Calculated properties

[rev-vdW-DF2//r2SCAN+rVV10] amorphous Si3N4, surface groups: 4.3 NH2/nm² + 4.3 NH/nm², inhibitor layer of chlorotrimethylsilane (bound by SiMe3Cl + H* → SiC3H9* + HCl), 1.16 nm² cell (remark: r2SCAN+rVV10 missed its lab check on layers' densities and losses; one patch of a glass that a learned potential made; the slab has a lower form; this layer may not form): differential adsorption reaction energy per molecule, 0 → 0.9 molecules/nm² (negative = exothermic) = 0.14 eV, differential adsorption reaction energy per molecule, 0.9 → 1.7 molecules/nm² (negative = exothermic) = 0.18 eV
[RPBE//r2SCAN+rVV10] clean (110) surface of molybdenum, inhibitor layer of acetic acid (bound by AcOH → C2H3O* + O* + ½ H2), 1.54 nm² cell (remark: r2SCAN+rVV10 missed its lab check on layers' densities and losses; the first product reacted further): differential adsorption reaction energy per molecule, 0 → 0.7 molecules/nm² (negative = exothermic) = -2.46 eV, differential adsorption reaction energy per molecule, 0.7 → 1.3 molecules/nm² (negative = exothermic) = -2.43 eV, differential adsorption reaction energy per molecule, 1.3 → 2 molecules/nm² (negative = exothermic) = -2.41 eV, differential adsorption reaction energy per molecule, 2 → 2.6 molecules/nm² (negative = exothermic) = -1.81 eV, differential adsorption reaction energy per molecule, 2.6 → 3.3 molecules/nm² (negative = exothermic) = -1.31 eV, differential adsorption reaction energy per molecule, 3.3 → 3.9 molecules/nm² (negative = exothermic) = -0.82 eV
[RPBE//r2SCAN+rVV10] Ru(0001), with a quarter layer of O in hcp hollows (2×2), inhibitor layer of (dimethylamino)trimethylsilane (bound by SiMe3(NMe2) → SiC3H9* + C2H6N*), 1.76 nm² cell (remark: r2SCAN+rVV10 missed its lab check on layers' densities and losses): differential adsorption reaction energy per molecule, 0 → 0.6 molecules/nm² (negative = exothermic) = -0.10 eV, differential adsorption reaction energy per molecule, 0.6 → 1.1 molecules/nm² (negative = exothermic) = 0.14 eV, differential adsorption reaction energy per molecule, 1.1 → 1.7 molecules/nm² (negative = exothermic) = 1.75 eV
[r2SCAN+rVV10 on rev-vdW-DF2 geometries] pristine (100) facet of Cu, ordered monolayer of the thiol C6H6S (R-SH → RS* + ½ H2, R = phenyl) (remark: not checked against measurements; without the metal adatoms that real thiolates bind; a small difference, which magnifies errors): reaction energy ΔEr per molecule inserted into the monolayer (from 3.94 to 4.51 molecules/nm², negative if downhill) = -2.1 eV, reaction energy ΔEr per molecule inserted into the monolayer (from 4.51 to 5.26 molecules/nm², negative if downhill) = -1.8 eV
[r2SCAN+rVV10 on rev-vdW-DF2 geometries] hydroxyl-terminated α-Al2O3(0001) (bridging OH, 15.3 nm⁻²), ordered monolayer of the silanetriol C8H20O3Si (O-H* + R-Si(OH)3 → O-Si(OH)2R* + H2O, R = octyl) (remark: not checked against measurements; the silanes aren't cross-linked; a small difference, which magnifies errors): reaction energy ΔEr per molecule inserted into the monolayer (from 3.41 to 5.11 molecules/nm², negative if downhill) = 0.2 eV
[r2SCAN+rVV10 on rev-vdW-DF2 geometries] pristine (001) facet of monoclinic-phase WO3, ordered monolayer of the thiol C12H26S (R-SH → RS* + H*, R = dodecyl, H* on a surface anion) (remark: not checked against measurements; a small difference, which magnifies errors; at one density or more, protons moved, so the layer isn't quite the equation's product): reaction energy ΔEr per molecule inserted into the monolayer (from 1.84 to 3.69 molecules/nm², negative if downhill) = -2.0 eV
[r2SCAN+rVV10] amorphous SiO2 with 4.1 OH per nm², inhibitor layer of hexanethiol (bound by HexSH + OH* → C6H13S* + H2O), 1.45 nm² cell (remark: this method missed its lab check on layers' densities and losses; one patch of a glass that a learned potential made; the full layer is unfavourable at 200 °C and 100 Pa; the slab has a lower form; this layer may not form): differential adsorption reaction energy per molecule, 2.8 → 3.4 molecules/nm² (negative = exothermic) = 0.38 eV, differential adsorption reaction energy per molecule, 3.4 → 4.1 molecules/nm² (negative = exothermic) = 1.03 eV
[optB88-vdW//r2SCAN+rVV10] clean (110) surface of tungsten, inhibitor layer of methanesulfonic acid (bound by MeSO3H → CH3SO3* + ½ H2), 1.48 nm² cell (remark: r2SCAN+rVV10 missed its lab check on layers' densities and losses): differential adsorption reaction energy per molecule, 0 → 0.7 molecules/nm² (negative = exothermic) = -2.52 eV, differential adsorption reaction energy per molecule, 0.7 → 1.3 molecules/nm² (negative = exothermic) = -2.53 eV, differential adsorption reaction energy per molecule, 1.3 → 2 molecules/nm² (negative = exothermic) = -2.43 eV, differential adsorption reaction energy per molecule, 2 → 2.7 molecules/nm² (negative = exothermic) = -2.53 eV, differential adsorption reaction energy per molecule, 2.7 → 3.4 molecules/nm² (negative = exothermic) = -2.73 eV, differential adsorption reaction energy per molecule, 3.4 → 4 molecules/nm² (negative = exothermic) = -2.65 eV